Task: estimate the r2SCAN meta-GGA result for tetragonal In4Rb (space group #139).
Answer: optical reflectivity R at 450 nm 53 %, optical reflectivity R at 550 nm 64 %, optical reflectivity R at 633 nm 58 % and optical reflectivity R at 650 nm 59 %

Task: estimate the r2SCAN meta-GGA result for orthorhombic In3Au2PtScY2 (space group #38).
Answer: optical reflectivity R at 450 nm 45 %, optical reflectivity R at 550 nm 52 %, optical reflectivity R at 633 nm 53 % and optical reflectivity R at 650 nm 53 %

Q: What does r2SCAN meta-GGA give for trigonal NiMoP8 (space group #163)?
A: The optical reflectivity R at 450 nm is 48 %, the optical reflectivity R at 550 nm is 49 %, the optical reflectivity R at 633 nm is 52 % and the optical reflectivity R at 650 nm is 52 %.

Task: estimate the r2SCAN meta-GGA result for hexagonal Ga2Pt3Ca (space group #191).
Answer: optical reflectivity R at 450 nm 68 %, optical reflectivity R at 550 nm 62 %, optical reflectivity R at 633 nm 64 % and optical reflectivity R at 650 nm 65 %